Crystal; Symmetry; Functional; Remark; Energy of formation [eV per atom]
ordered Hg0.5Cd0.5Se0.75Te0.25; Pm; DFT (r2SCAN); -; -0.45
ordered Hg0.8Mg0.2Se0.2Te0.8; R3m; r2SCAN+D3(BJ)-ATM; -; -0.35
Ti6CSb; R-3; DFT (PBEsol); -; -0.45
silver copper antimonide AgCuSb; F-43m; LAK; -; 0.05
La-Pd-Ga-Al compound LaPdGaAl2; Imm2; MS2; doubtful: it includes the strain energy of another functional's geometry; -0.73
scandium bismuth selenide ScBiSe3; P2_1/m; DFT (PBEsol); -; -1.01
ordered CuInS0.5TeSe0.5; P1; DFT (r2SCAN); -; -0.47
SnSTe; P2_1/c; HSE06+D3(BJ); -; -0.28
Ti-Ag-Hg compound Ti4Ag3Hg; I4/mmm; DFT (r2SCAN); -; 0.07
Sr-Sc-Pd-Al compound SrScPd2Al; I-4m2; DFT (r2SCAN); -; -0.74
Ti-Ta-Ga-Al compound TiTaGaAl; Pmmm; vdW-DF-cx; -; -0.33
CuIn2AsSe2; I-4m2; vdW-DF2; -; -0.37
InAlB2P4; Pmm2; DFT (r2SCAN); -; -0.17
ZnTlAlSe2STe; P1; DFT (PBEsol); -; -0.50
ordered In0.5Ga0.5P0.5Sb0.5; P3m1; SevenNet-l3i5 (machine-learned potential); -; -0.21
ordered Ta0.75Nb0.25N; P-6m2; SCAN; doubtful: it includes the strain energy of another functional's geometry; -1.28